Formula  Space group  Case  Functional  Remark  Result
4H-SiC  P63mc  Si on C's site next to interstitial H, 4H polytype, charge -1, on the C site with 4 Si at 1.89 Å  r²SCAN  such values missed their lab check  initial-state C 1s binding-energy shift from the perfect crystal (mean over 2 atoms 2.0 Å from the defect's centre, the lower in value of 2 sorts there) -0.82 eV; initial-state C 1s binding-energy shift from the perfect crystal (one atom 2.0 Å from the defect's centre, the higher in value of 2 sorts there) -0.58 eV; initial-state C 1s binding-energy shift from the perfect crystal (one atom 3.6 Å from the defect's centre, the lower in value of 2 sorts there) -0.60 eV; initial-state C 1s binding-energy shift from the perfect crystal (mean over 2 atoms 3.6 Å from the defect's centre, the higher in value of 2 sorts there) -0.38 eV
cubic diamond (C)  -  substitutional Si impurity next to interstitial H (Si_C–Hᵢ), in the q = +1 charge state  r²SCAN  such values missed their lab check  initial-state C 1s binding-energy shift from the perfect crystal (one atom 2.1 Å from the defect's centre, the 2nd highest in value of 3 sorts there) 1.07 eV; initial-state C 1s binding-energy shift from the perfect crystal (one atom 2.1 Å from the defect's centre, the highest in value of 3 sorts there) 1.32 eV; initial-state C 1s binding-energy shift from the perfect crystal (one atom 2.4 Å from the defect's centre) 1.03 eV; initial-state C 1s binding-energy shift from the perfect crystal (one atom 2.7 Å from the defect's centre) 1.17 eV; initial-state C 1s binding-energy shift from the perfect crystal (one atom 2.9 Å from the defect's centre) -0.61 eV; initial-state C 1s binding-energy shift from the perfect crystal (one atom 3.0 Å from the defect's centre) 1.08 eV